Simulation summary

When conduction electrons in smirnite (Bi₂O₅Te) is calculated with r2SCAN with spin–orbit coupling, the maximum PF/τ at 300 K is 4.4 ×10¹⁰ W/(m K² s), the maximum PF/τ at 600 K is 9.3 ×10¹⁰ W/(m K² s) and the maximum PF/τ at 900 K is 13 ×10¹⁰ W/(m K² s). We ran HSE06 with spin–orbit coupling on p-type carriers in AlCd₂AgTe₄ (I4̄2m) and found that its maximum PF/τ at 300 K is 6.4 ×10¹⁰ W/(m K² s), its maximum PF/τ at 600 K is 19 ×10¹⁰ W/(m K² s) and its maximum PF/τ at 900 K is 33 ×10¹⁰ W/(m K² s).